Q: What does r2SCAN+rVV10 give for Ca11GaSb9 (Iba2)?
A: The formation energy per atom is -1.17 eV/atom.

Task: estimate the r2SCAN+rVV10 result for K11Cd2Sb5 (P-1, No. 2).
Answer: formation energy per atom -0.57 eV/atom

Task: estimate the r²SCAN result for Y2IrSn (P21/m).
Answer: formation energy per atom -0.88 eV/atom

Task: estimate the r²SCAN result for Ba3(PO4)2 (R-3m, No. 166).
Answer: formation energy per atom -3.15 eV/atom
When Ba3(PO4)2 (R-3m) is measured, the formation enthalpy is -4174 kJ/mol (298.15 K).